Computed values

crystal  space group  system  functional  remark  result
clean Si0.5Ge0.5(100)-p(2×2) with buckled dimers  -  surface Ge atom (bonded to H and 3 Si; 0.4 Å below the adsorbate-free surface's top heavy atom) beside reacted HCl (split into Cl (on Si) and H (on Ge)), surface concentration Γ = 0.82 nm⁻²  r2SCAN+rVV10  one random arrangement of the alloy; other products may be lower  bond length d(Ge-H) 1.53 angstrom; length of the shortest germanium–silicon bond 2.41 angstrom; maximum Ge–Si bond length 2.45 angstrom
MoP  P-6m2  free-standing 1.2 nm diameter [10-10] nanowire, 44 atoms per repeat, as Mo22P22, 300 K, current along the wire, by projection on atomic spheres  r2SCAN  magnetic here, unlike the bulk, perhaps spuriously; functionals differ widely on its moments; the k-mesh may miscount a channel  fraction of the ballistic conductance carried by undercoordinated atoms 66.0 %
(101) surface of α-cristobalite SiO2 with 4.9 Q³ silanols per nm²  -  reaction O-SiH(NMe2)2* + NH2 → O-Si(NMe2)2* + NH3 (hydrogen abstraction by a radical; following O-H* + SiH(NMe2)3 → O-SiH(NMe2)2* + HNMe2; the grafted Si is bonded to one O of the surface), cell area 1.63 nm²  transition-state theory on HSE06-D3(BJ)//r2SCAN+rVV10 with a CCSD(T) cluster correction  not checked against measurements; depends by tenths of an eV on whether the radical is hydrogen-bonded; depends on whether the radical takes a hydrogen bond  log10 reaction rate (s⁻¹ per free site, from the gas, 1 Torr, 100 °C) 2.4; log10 reaction rate (s⁻¹ per free site, from the gas, 1 Torr, 200 °C) 2.4; log10 reaction rate (s⁻¹ per free site, from the gas, 1 Torr, 300 °C) 2.4; log10 reaction rate (s⁻¹ per free site, from the gas, 1 Torr, 400 °C) 2.4; log10(k_f/s⁻¹) at 100 °C starting from the adsorbed pre-reaction complex 9.8; log10(k_f/s⁻¹) at 200 °C starting from the adsorbed pre-reaction complex 10.3
monoclinic InGaZnO4 (IGZO)  No. 10  mercury at the gallium position, Ga and Zn ordered in rows, charge 0, spin 1/2, about Cs symmetry, nucleus: In with 6 O at 2.15 to 2.22 Å, 5.67 Å from the atom with the most spin, mean of 2 alike  r2SCAN on HSE06 geometries  -  ¹¹⁵In nuclear quadrupole coupling constant 150 MHz; Voronoi spin population of the atom -0.001 electrons
interstitial C at the asymmetric 61.9° grain boundary (1 -5 5)/(-7 -1 1) (Σ17) in bcc Mo  -  site ranked 54 of 64 from the most stable by a learned potential, 0.71 solute atoms per nm²  r2SCAN  -  shortest C–Mo interatomic distance 2.06 angstrom; Q_Bader of solute C -1.47 e; Voronoi volume of the C solute 10.9 Å^3
Gd,F-codoped polar orthorhombic HfO2 (Pca2₁) with Gd on 6.25% of cation sites and F on 3.12% of anion sites  -  zero external stress, random alloy modelled by one Hf30Gd2O62F2 SQS  r2SCAN+rVV10  not checked against measurements  polycrystalline bulk modulus in the Hill approximation 221 GPa; Hill shear modulus, G_H 113 GPa
hydroxylated monoclinic HfO2(-111), with 2.3 terminal OH and 2.3 bridging OH per nm²  -  Si atom (bonded to 4 Cl, and to O of the surface) of intact adsorbed SiCl4, coverage 0.76 per nm²  r2SCAN ΔSCF on r2SCAN+rVV10 geometries  its lab check passed, but had no case like this; at best metastable, as a reacted form is lower  E_B(Si 2p3/2) (adsorbate-free surface E_vac = 0, calibrated to one experimental line) 108.86 eV
wurtzite-structure AlN containing 8.33 at.% zinc and 8.33 at.% titanium relative to total cations  -  (0001) thin film under +1% biaxial strain, one quasirandom Al40Zn4Ti4N48 supercell, monodomain state  r2SCAN+rVV10  not checked against measurements  C11 357 GPa; C12 132 GPa; C13 114 GPa; C33 303 GPa; C44 114 GPa
O diffusion in bulk hcp Ru  -  -  RPBE  the same calculation in r2SCAN missed its lab check  activation enthalpy of diffusion, including any defect formation enthalpy 0.99 eV
isolated system of one neutral yttrium atom and one neutral iridium atom  -  b = 0 trajectory on the lowest electronic state found, as a function of relative translational energy  scalar-relativistic CCSD(T)  not checked against measurements  closest-approach distance at 300 eV 0.947 angstrom
an O vacancy with added H near the interface of amorphous HfO2 on amorphous InGaZnO4  -  1.9 Å into the amorphous HfO2 from interface 1  HSE06  one site in one model; includes a wider rearrangement of the stack; a lower structure may be missing; the passivant doesn't stay bonded at the defect; binding against interstitial H probably comes from the glass's unlike sites, not an attraction; not checked against measurements  E_b (positive if bound) vs. interstitial H 5.6 Å into amorphous HfO2, E_F at mid-gap of amorphous InGaZnO4 0.99 eV
monoclinic HfZrO4 (HZO)  No. 7  lanthanum at the zirconium position, -1 charge state, polar o-phase, Hf and Zr ordered on alternate (001) planes  r2SCAN  such values missed their lab check  initial-state ΔBE(O 1s) vs. defect-free crystal (single atom at r = 2.2 Å from defect center) -0.49 eV; initial-state ΔBE(O 1s) vs. defect-free crystal (single atom at r = 2.3 Å from defect center) -0.37 eV; mean initial-state O 1s binding energy shift from the pristine crystal for 2 atoms at 2.4 Å from the defect centre, 3rd highest in value of 3 inequivalent sets there -0.42 eV; O 1s BE(defective) − BE(pristine), initial state only, single atom, 2nd highest value of 3 kinds of site at 2.4 Å from the defect centre -0.37 eV; O 1s binding energy shift from the defect-free crystal in the initial-state approximation, for one atom 2.4 Å from the defect centre (highest value of 3 site types at this distance) -0.28 eV; initial-state ΔBE(O 1s) vs. defect-free crystal (single atom at r = 2.5 Å from defect center) -0.34 eV
wurtzite-structure AlN containing 12.5 at.% beryllium and 12.5 at.% germanium relative to total cations  -  0 GPa, Al36Be6Ge6N48 quasirandom supercell, single configuration, one polar domain  PBEsol  not checked against measurements  e33 1.37 C/m²; e31 -0.55 C/m²; e15 -0.31 C/m²; substrate-clamped piezoelectric coefficient (e31,f) -0.94 C/m²
thermal ALD of Ni2Si on Ni-terminated δ-Ni2Si(100) (axes b < a < c) from Ni(Me-amd)2, then Si3H8  -  doses: 10 Pa for 2 s then 100 Pa for 10 s, with 5 s purges, Me-amd: N,N'-dimethylacetamidinate  a mean-field microkinetic model on rev-vdW-DF2 (worse than guessing on published processes)  this model missed its lab check; growth from the precursor alone may be false; the precursor already loosens a ligand as it lands; the model has no sink for the precursor's carbon, so any that stays limits growth; saturation is unsure, as dense layers rebuild the surface; by-products leave only because the model's crowding weakens their binding; unlimited, CVD-like growth from an endless supply of gas, off the film's composition, with solid C favoured  net Ni atom uptake per ALD cycle at 400 °C 130000 atoms/nm²; net Si atom uptake per ALD cycle at 400 °C 270000 atoms/nm²
isolated system of one neutral manganese atom and one neutral platinum atom  -  most stable electronic state found within the spin-unrestricted approach  scalar-relativistic r2SCAN  -  expectation value of the S² operator with the atoms 0.3 Å apart 0.76; expectation value of the S² operator with the atoms 0.35 Å apart 0.75; expectation value of the S² operator with the atoms 0.4 Å apart 3.76; expectation value of the S² operator with the atoms 0.45 Å apart 3.76; expectation value of the S² operator with the atoms 0.5 Å apart 3.76; expectation value of the S² operator with the atoms 0.6 Å apart 3.76
AlHCl2 adsorbed on the (110) facet of Al3Ta with Al as the terminating layer  -  -  RPBE//rev-vdW-DF2  the same calculation in rev-vdW-DF2 missed its lab check on binding energies  harmonic Gibbs free energy of adsorption at 10 Pa and 200 °C -0.18 eV; harmonic Gibbs free energy of adsorption at 10 Pa and 300 °C 0.08 eV; harmonic Gibbs free energy of adsorption at 10 Pa and 400 °C 0.33 eV
Cl atom loss from gaseous HfCl3 to form HfCl2  -  -  ωB97M-V//ωB97X-D3(BJ)  not checked against measurements  bond dissociation energy D_0 5.04 eV
wurtzite aluminum nitride  -  aluminum self-interstitial, charge +2, spin 1/2, about C3v symmetry, nucleus: N with 4 Al at 1.88 to 1.90 Å, 4.72 Å from the atom with the most spin, mean of 3 alike  r2SCAN on HSE06 geometries  this charge is never the stable one  ¹⁴N quadrupole coupling constant e²qQ/h 0.09 MHz; Voronoi spin population of the atom 0.004 electrons
Al3Ti  I4/mmm  Ti vacancy, D022 structure  r2SCAN + dilute-defect thermodynamics with r2SCAN vibrations  this method missed its lab check on diffusion in compounds; uses lower magnetic states in which it wasn't relaxed  log10 c_eq (per lattice site) at 400 °C, stoichiometric composition -10.9; log10 of the equilibrium defect concentration per lattice site at 400 °C with 0.2 at.% excess Al -5.6; log10 of the equilibrium defect concentration per lattice site at 400 °C with 0.2 at.% excess Ti -16.2
otherwise adsorbate-free Si(001)-2×1 at +3.0% in-plane strain  -  reaction GeH3* → GeH2* + H* (decomposition of an adsorbed fragment; the group's H moves to a surface Si atom that is two bonds from its site, and its Ge atom bonds to a surface Si atom that is bonded to its site) at the two atoms of one dimer (Si-GeH3 and Si-H), 2.51 nm² supercell  RPBE//r2SCAN+rVV10  not checked against measurements; a bare dimer is flat rather than buckled in some state; on this stretched face a flat dimer may be lower; the path was followed in a higher electronic state  energy of the products relative to the reactants 0.16 eV
wurtzite gallium nitride  No. 186  gallium vacancy paired with arsenic at the nitrogen position, charge -2, spin 1/2, about Cs symmetry, nucleus: Ga with 4 N at 1.87 to 1.97 Å, 3.38 Å from the atom with the most spin, mean of 2 alike  r2SCAN on HSE06 geometries  the isotropic part lacks core polarization; in a test radical the isotropic part was over 25% off the all-electron value  isotropic hf interaction constant a of ⁶⁹Ga -23.2 MHz; dipolar hyperfine coupling T(⁶⁹Ga) (A∥ = A_iso + 2T) -0.29 MHz
bare RuAl(110)  -  surface Ru atom (bonded to 6 Al and 4 Ru, and to I of the adsorbate; 0.1 Å above the adsorbate-free surface's top heavy atom; one of 5 alike) beside reacted SiI4 (split into ISi (on Ru) and 3 × I (on Ru)), coverage 1.00 per nm²  r2SCAN+rVV10  other products may be lower  length of the shortest ruthenium–aluminum bond 2.53 angstrom; maximum Ru–Al bond length 2.62 angstrom; shortest Ru-Ru bond distance 2.87 angstrom; maximum bond distance r_max(Ru–Ru) 3.07 angstrom; Ru–I bond length to the adsorbate 2.69 angstrom
hydrolysis of the Si-Si bond in SiH2(OH)-SiH3 (a cluster model of silicon) in aqueous solution  -  direct mechanism in pure water, no adduct, 3 extra explicit H2O  ωB97M-V/SMD//B3LYP-D4  this method missed its lab check  Gibbs energy of activation at 25 °C taken as the largest increase from the reactants or any preceding minimum 101.8 kJ/mol; decadic logarithm of the Eyring–Polanyi rate per bond in s⁻¹ at 25 °C in neat water -5.0
the gas-phase abstraction SiH(N(CH3)2)3 + H → Si(N(CH3)2)3 + H2  -  -  ωB97X-D3(BJ)  -  length of the hydrogen–hydrogen bond formed in the second reaction product 0.76 angstrom; H–H Mayer bond order (newly formed bond, second product) 1.00
antipolar orthorhombic (Pbca) Hf0.25Zr0.75O2 with uncompensated vacancies on 4.69% of the O sites  -  stress-free, one quasi-random Zr24Hf8O61 cell  r2SCAN+rVV10  -  mean Hf charge state from Bader partitioning, positive for electron loss 2.73 e; mean Zr charge state from Bader partitioning, positive for electron loss 2.53 e; mean O charge state from Bader partitioning, positive for electron loss -1.35 e
cubic CoSi2 (cobalt disilicide)  No. 225  freestanding nanowire (growth direction [100], diameter 1.2 nm), 48 atoms per unit cell, composition Co16Si32  RPBE on rescaled r2SCAN geometries  this method missed its lab check on elements' work functions  work function Φ 4.44 eV
hydrogen abstraction from NH3* by acac*, yielding NH2* and Hacac*, on Rh(211)  -  Hacac: acetylacetone (enol), acac: acetylacetonate  r2SCAN+rVV10//rev-vdW-DF2  the same calculation in rev-vdW-DF2 missed its lab check; a lower minimum lies just before the saddle; the slab's lower magnetic state isn't used  barrier height from the separately adsorbed reactants 0.99 eV
gas-phase reaction SiMe3(NHSiMe3) → SiMe2(NHSiMe3) + Me  -  -  a collision-limit estimate on PBE0-D3(BJ)  not checked against measurements  log10 of the upper limit to the high-pressure-limit rate constant (s⁻¹) at 200 °C -22.0; log10 of the upper limit to the high-pressure-limit rate constant (s⁻¹) at 300 °C -14.9; log10 of the upper limit to the high-pressure-limit rate constant (s⁻¹) at 400 °C -9.9
splitting of adsorbed CH3NCH into adsorbed CH2NCH and one hydrogen adatom on the nitrogen-terminated (10-11) plane of epsilon-phase TaN  -  -  harmonic transition-state theory on r2SCAN+rVV10//rev-vdW-DF2  the same calculation in rev-vdW-DF2 missed its lab check on barriers  log10 k_fwd (s⁻¹) at 200 °C 0.9; log10 k_fwd (s⁻¹) at 300 °C 2.9; log10 k_fwd (s⁻¹) at 400 °C 4.4; log10 of the site-normalized backward rate constant in s⁻¹ at unit coverages, 300 °C -2.6
the gas-phase reaction Be(NEtMe)2 → Be(NHMe)(NEtMe) + C2H4  -  -  ωB97M(2)//PBE0-D3(BJ)  not checked against measurements  single-step barrier height in enthalpy at 298 K 295.9 kJ/mol
interstitial O in amorphous In-Ga-Zn oxide (In:Ga:Zn = 2:1:1)  -  at a site where it rests at charge 0 as a peroxide ion, with O bonded to Ga at 2.05 Å, In at 2.49 Å, In at 2.60 Å, and O bonded to In at 2.15 Å, In at 2.21 Å, Fermi level at the conduction band minimum, against ½O2  HISS  a learned potential made the glass; not checked against measurements, and a related check on crystals missed; one site in one model; includes a lasting rearrangement of the glass  formation energy in charge state 0 0.73 eV
non-crystalline TiO2 with 4.1 surface OH groups per square nanometer  -  inhibitor layer of trimethoxy(propyl)silane (bound by Si(nPr)(OMe)3 + H* → SiC5H13O2* + CH4O), surface cell area 1.46 nm²  ωB97M-V//r2SCAN+rVV10  r2SCAN+rVV10 missed its lab check on layers' densities and losses; one patch of a glass that a learned potential made; sensitive to the site  coverage-dependent reaction energy per added molecule (0 to 0.7 molecules per nm²) -1.32 eV; coverage-dependent reaction energy per added molecule (0.7 to 1.4 molecules per nm²) -1.06 eV; coverage-dependent reaction energy per added molecule (1.4 to 2 molecules per nm²) -0.72 eV; coverage-dependent reaction energy per added molecule (2 to 2.7 molecules per nm²) -0.34 eV